DFT results

Au1 Mg1 Rh1 Zn1 in No. 47 was studied in r2SCAN, where its interband ε2 averaged over 800–2500 nm equals 29.